Calculated properties

Calculations on triclinic GaN₈Sc₆Y (space group P-1) with LDA (remark: doubtful: it includes the strain energy of another functional's geometry) yield an excess enthalpy over a mechanical mixture of C2/m Sc₃YN₄ and C2/m Sc₃GaN₄ of 20.09 meV per atom.